First-principles data

Compound	Space group	Method	Average volume per atom [Å³ per atom]
BeGa2O4	Pnma	HSE06	9.0
CoNi2Cu	P4/mmm	r2SCAN	10.9
ClFO2Sb2	P-1, #2	rev-vdW-DF2	19.3
Cl2CsGaS	Immm, #71	HSE06	36.6